HSE gives SnMg4Ge3N8 (P1, No. 1) (remark: doubtful: it includes the strain energy of another functional's geometry) an energy of mixing from MgGeN2 and MgSnN2 in the Pna21 structure of 10.71 meV/atom.